Simulation summary

monoclinic CN3Ti6 (space group #11) by r2SCAN -> energy of formation -1.39 eV/atom
tetragonal Al4AuSi3Sr2 (space group #115) by r2SCAN -> mean Bader basin volume (Sr) 18.8 Å³, mean Bader basin volume (Au) 31.5 Å³, mean Bader basin volume (Al) 10.4 Å³, mean Bader basin volume (Si) 32.1 Å³
HfWCr (space group Imma) by r2SCAN -> shear modulus 85.5 GPa, Young's modulus 220 GPa, Poisson ratio 0.29, density 13.8 g/cm³, hydrostatic bulk modulus 169 GPa, universal anisotropy index 0.13
Hg2IBr3 (space group Pmm2) by r2SCAN+rVV10 -> electron mass (along b) 0.22 m_e, electron mass (along a) 0.25 m_e, electron mass (along c) 0.29 m_e